Computed values

Q: What does DFT (r2SCAN) give for the neutral V_La defect (6-fold site) in LaPdNi3B (P6/mmm) (36-atom supercell)?
A: The density of electronic states g(E) within roughly 0.4 eV on either side of the Fermi level is 0.418 states/eV per atom.

Task: estimate the DFT (r2SCAN) result for the Bi_Ga defect in MAX-phase V2GaC (sublattice concentration 1/8).
Answer: density of electronic states g(E) within roughly 0.4 eV on either side of the Fermi level 0.614 states/eV per atom

Q: What does DFT-LDA give for Bi substituting for Te (site 1 of 4) in PtSTe (Pm) (1 in 8)?
A: The density of electronic states g(E) within roughly 0.4 eV on either side of the Fermi level is 0.304 states/eV per atom.

Q: What does SOGGA11 give for the neutral V_F defect in LiSrZnF6 (P312) (27-atom supercell)?
A: The density of electronic states g(E) within roughly 0.4 eV on either side of the Fermi level is 0.553 states/eV per atom.

Task: estimate the rMS-RPBEl result for CaScZn4 (F-43m).
Answer: density of electronic states g(E) within roughly 0.4 eV on either side of the Fermi level 0.542 states/eV per atom

Task: estimate the hybrid DFT (HSE06) result for the neutral Cu_Se defect (next to 3 Cu and 1 Ge) in TiCu6GeSe8 (I-4m2) (32-atom supercell).
Answer: density of electronic states g(E) within roughly 0.4 eV on either side of the Fermi level 0.407 states/eV per atom

Task: estimate the DFT (r2SCAN) result for Zr2MoSi2 (P4/mbm).
Answer: density of electronic states g(E) within roughly 0.4 eV on either side of the Fermi level 0.370 states/eV per atom

Q: What does BEEF-vdW give for PtNi12Sb3 (P4/mmm)?
A: The density of electronic states g(E) within roughly 0.4 eV on either side of the Fermi level is 1.163 states/eV per atom.

Task: estimate the HSE03 result for MgYAgCu (F-43m).
Answer: density of electronic states g(E) within roughly 0.4 eV on either side of the Fermi level 0.608 states/eV per atom

Task: estimate the DFT-LDA result for Cd substituting for Zn in Nb4ZnSnC2 (P-6m2) (1 in 4).
Answer: density of electronic states g(E) within roughly 0.4 eV on either side of the Fermi level 0.491 states/eV per atom

Q: What does DFT (PBEsol) give for a neutral Si vacancy (next to 5 Si, 1 Ti and 4 V) in TiV2Si6 (C222) (36-atom cell)?
A: The density of electronic states g(E) within roughly 0.4 eV on either side of the Fermi level is 0.462 states/eV per atom.

Task: estimate the r²SCAN+rVV10 result for Ni5Cu7 (Pmm2).
Answer: density of electronic states g(E) within roughly 0.4 eV on either side of the Fermi level 0.772 states/eV per atom, spin polarisation near the Fermi level -47.69 % and maximum local spin moment 0.660 Bohr magnetons

Q: What does DFT (PBEsol) give for the Zn_Ga defect (4-fold site) in YAu2Ga2 (Cmme) (sublattice concentration 1/12)?
A: The density of electronic states g(E) within roughly 0.4 eV on either side of the Fermi level is 0.444 states/eV per atom.

Q: What does SOGGA11 give for a neutral Sb vacancy (site 2 of 3) in Sr2CaPd3Sb4 (P-4m2) (30-atom cell)?
A: The density of electronic states g(E) within roughly 0.4 eV on either side of the Fermi level is 0.419 states/eV per atom.

Task: estimate the hybrid DFT (HSE06) result for Si7C3 (I-4m2).
Answer: density of electronic states g(E) within roughly 0.4 eV on either side of the Fermi level 0.065 states/eV per atom

Q: What does DFT (PBEsol) give for Ba4Ca4Zn3Cd (Cm)?
A: The density of electronic states g(E) within roughly 0.4 eV on either side of the Fermi level is 1.029 states/eV per atom and the alloy formation enthalpy from the Cmcm parent compounds BaCaZn and BaCaCd is 3.777 meV atom⁻¹.

Task: estimate the hybrid DFT (HSE06) result for Pt substituting for Ni (5-fold site) in ScNi2Ge3 (Fmmm) (1 in 8).
Answer: density of electronic states g(E) within roughly 0.4 eV on either side of the Fermi level 0.362 states/eV per atom

Q: What does hybrid DFT (HSE06) give for Ti4Zn2AlGa5 (Cm)?
A: The density of electronic states g(E) within roughly 0.4 eV on either side of the Fermi level is 0.311 states/eV per atom and the alloy formation enthalpy from the Cmmm parent compounds Ti2ZnAl3 and Ti2ZnGa3 is -2.716 meV atom⁻¹.

Task: estimate the BEEF-vdW result for the neutral Ru_Bi defect in Sc6RuBi2 (P-62m) (27-atom supercell).
Answer: density of electronic states g(E) within roughly 0.4 eV on either side of the Fermi level 1.035 states/eV per atom

Q: What does DFT-LDA give for the Pt_Ir defect in IrRh2Zn (I4/mmm) (sublattice concentration 1/8)?
A: The density of electronic states g(E) within roughly 0.4 eV on either side of the Fermi level is 0.830 states/eV per atom.

Q: What does DFT (r2SCAN) give for Cu2HgSnSTe3 (Cm)?
A: The density of electronic states g(E) within roughly 0.4 eV on either side of the Fermi level is 0.132 states/eV per atom.

Q: What does hybrid DFT (HSE06) give for the Ti_Al defect in MoAl12 (Im-3) (with 4.17% titanium)?
A: The density of electronic states g(E) within roughly 0.4 eV on either side of the Fermi level is 0.306 states/eV per atom.

Task: estimate the DFT (r2SCAN) result for the Sb_Ta defect in D022 TaAl3 (sublattice concentration 1/9).
Answer: density of electronic states g(E) within roughly 0.4 eV on either side of the Fermi level 0.303 states/eV per atom

Q: What does DFT (PBEsol) give for EuSeO3Cl (Pnma)?
A: The density of electronic states g(E) within roughly 0.4 eV on either side of the Fermi level is 1.181 states/eV per atom, the spin polarisation near the Fermi level is 98.10 % and the maximum local spin moment is 6.061 Bohr magnetons.